Formula	Space group	System	Functional	Electronic density of states near the Fermi level (within about 0.4 eV) [states/eV per atom]
Y₂Ir₄CuP₃	P4̄m2	Vac(Y)×, 40-site supercell	DFT-PBEsol	0.345